First-principles data

- orthorhombic iron disilicide, cadmium incorporated on the silicon sublattice (site 2 of 2), Cd doping level: 6.25%: LDA (remark: doubtful: the moment doesn't fit the electron count, so bands are partly filled on this k-mesh) net spin moment of the cell 1.688 μB, largest spin moment on one atom 0.603 μB
- YSc3Al2N6 (space group P2/m), neutral Sc vacancy (site 2 of 2), 24-atom cell: HISS (remark: doubtful) net spin moment of the cell 3 μB
- alpha-quartz germanium dioxide (space group P3_121): PBEsol+U theoretical widest gap near the Fermi level 3.518 eV, theoretical gap between filled and empty levels 3.518 eV [experimental value: band gap 6.6 eV (hexagonal, quartz type)]
- Li2MgZrSe4 (space group P2/m): DD-r2SCANH theoretical band gap 1.33 eV